elementary step CH3CHCH2* + * → CH3CHCH* + H* on Ru(10-15) by harmonic transition-state theory on optB88-vdW//rev-vdW-DF2 (remark: the same calculation in rev-vdW-DF2 missed its lab check on barriers) -> log10(k_1/s⁻¹), forward step, T = 200 °C 8.3, log10(k_1/s⁻¹), forward step, T = 300 °C 9.1, log10(k_1/s⁻¹), forward step, T = 400 °C 9.7, log10 of the backward rate constant in site⁻¹ s⁻¹ at 300 °C and unit coverages 9.3, log10 of the probability of reaction per surface impingement from the gas at 300 °C 0.0
ring-opening reaction of cyclo[CCCHCHCH]* to adsorbed CCHCHCHC over Mo(110) by harmonic transition-state theory on RPBE//rev-vdW-DF2 -> log10(k_1/s⁻¹), forward step, T = 200 °C 4.6, log10(k_1/s⁻¹), forward step, T = 300 °C 6.2, log10(k_1/s⁻¹), forward step, T = 400 °C 7.2, log10(k_−1/s⁻¹), reverse step, T = 300 °C 1.8
CH3CH(CH3)OH* → CH3C(CH3)OH* + H* on Ir(111) precovered with 11.6 F/nm², slab cell with a surface area of 1.03 nm² by harmonic transition-state theory on rev-vdW-DF2 (remark: this method missed its lab check on clean surfaces' barriers; the barrier may be too low, as DFT didn't follow the whole path; may be too fast, as any rise to the separated fragments isn't counted) -> log10(k_1/s⁻¹), forward step, T = 200 °C 8.3, log10(k_1/s⁻¹), forward step, T = 300 °C 9.2, log10(k_1/s⁻¹), forward step, T = 400 °C 9.8
reaction SiOCH(CH3)2* → CH3CH(CH3)O* + Si* on Si-terminated C49-TiSi2(021) (axes a < c < b) by harmonic transition-state theory on r2SCAN+rVV10//rev-vdW-DF2 (remark: the same calculation in rev-vdW-DF2 missed its lab check on barriers) -> log10(k_1/s⁻¹), forward step, T = 200 °C 1.9, log10(k_1/s⁻¹), forward step, T = 300 °C 3.8, log10(k_1/s⁻¹), forward step, T = 400 °C 5.1, log10 of the backward rate constant in site⁻¹ s⁻¹ at 300 °C and unit coverages 1.4
reaction SiHN(CH3)2* → N(CH3)2* + SiH* on Ni-terminated δ-Ni2Si(100) (axes b < a < c) by harmonic transition-state theory on rev-vdW-DF2 (remark: this method missed its lab check on barriers) -> log10(k_1/s⁻¹), forward step, T = 200 °C 1.3, log10(k_1/s⁻¹), forward step, T = 300 °C 3.3, log10(k_1/s⁻¹), forward step, T = 400 °C 4.7, log10 of the backward rate constant in site⁻¹ s⁻¹ at 300 °C and unit coverages 7.1
the reaction POF3* → PF3* + O* on Rh(111) by harmonic transition-state theory on rev-vdW-DF2 (remark: this method missed its lab check on barriers) -> log10(k_1/s⁻¹), forward step, T = 200 °C 11.9, log10(k_1/s⁻¹), forward step, T = 300 °C 12.1, log10(k_1/s⁻¹), forward step, T = 400 °C 12.3, log10 of the backward rate constant in site⁻¹ s⁻¹ at 300 °C and unit coverages 4.9, log10 of the probability of reaction per surface impingement from the gas at 300 °C -0.7
the reaction SiCl3CH3* → SiCl2CH3* + Cl* on Si-terminated tetragonal WSi2(112) by harmonic transition-state theory on rev-vdW-DF2 (remark: this method missed its lab check on barriers) -> log10(k_1/s⁻¹), forward step, T = 200 °C 5.6, log10(k_1/s⁻¹), forward step, T = 300 °C 6.8, log10(k_1/s⁻¹), forward step, T = 400 °C 7.7, log10 of the backward rate constant in site⁻¹ s⁻¹ at 300 °C and unit coverages -4.9, log10 of the probability of reaction per surface impingement from the gas at 300 °C -5.8
the reaction ring-C6* → chain-C6* on Al/Sc-terminated Al3Sc(111), chain-C6: a chain of bare carbon atoms, ring-C6: a ring of bare carbon atoms by harmonic transition-state theory on optB88-vdW//rev-vdW-DF2 (remark: the same calculation in rev-vdW-DF2 missed its lab check on barriers) -> log10(k_1/s⁻¹), forward step, T = 200 °C -0.7, log10(k_1/s⁻¹), forward step, T = 300 °C 1.9, log10(k_1/s⁻¹), forward step, T = 400 °C 3.7, log10(k_−1/s⁻¹), reverse step, T = 300 °C 6.6
SiBr2I2(ads) → SiBrI2(ads) + Br(ads) on Si-terminated tetragonal MoSi2(112) by harmonic transition-state theory on rev-vdW-DF2 (remark: this method missed its lab check on barriers; an adsorbate has partly split; the barrier may be far too high, as the path may not begin at the reactant's lowest pose; the saddle is mainly another motion than the bond's breaking) -> log10(k_1/s⁻¹), forward step, T = 200 °C -2.2, log10(k_1/s⁻¹), forward step, T = 300 °C 0.3, log10(k_1/s⁻¹), forward step, T = 400 °C 2.1
surface reaction Mo(NH)Cl4(ads) → Mo(HCl)NCl3(ads) on Mo/N-terminated β-Mo2N(001) by harmonic transition-state theory on RPBE//rev-vdW-DF2 (remark: no saddle was found on the path) -> log10(k_1/s⁻¹), forward step, T = 200 °C 0.7, log10(k_1/s⁻¹), forward step, T = 300 °C 3.3, log10(k_1/s⁻¹), forward step, T = 400 °C 5.1
CH2CCHCCH* ⟶ CHCCHCCH* + H* at the Si-terminated (011) facet of PtSi (lattice constants b < a < c) by harmonic transition-state theory on optB88-vdW//rev-vdW-DF2 (remark: the same calculation in rev-vdW-DF2 missed its lab check on barriers) -> log10(k_1/s⁻¹), forward step, T = 200 °C -4.3, log10(k_1/s⁻¹), forward step, T = 300 °C -1.3, log10(k_1/s⁻¹), forward step, T = 400 °C 0.8, log10 of the backward rate constant in site⁻¹ s⁻¹ at 300 °C and unit coverages 0.4, log10 of the probability of reaction per surface impingement from the gas at 300 °C 0.0